DFT results

With HSE06, we obtain for VCuNa2O4 (Pmn2_1) a calculated band gap E_g of 3.06 eV.
With an optimally tuned hybrid, we obtain for Nd2SeS2 (Pnma) (remark: 4f levels left out) a calculated band gap E_g of 1.41 eV.
Calculations on AlZn3AsSe3 (C222_1) with r2SCAN yield a calculated band gap E_g of 1.27 eV.
Calculations on SnCuBaRbSe4 (I-4) with HSE06 yield a calculated band gap E_g of 1.63 eV.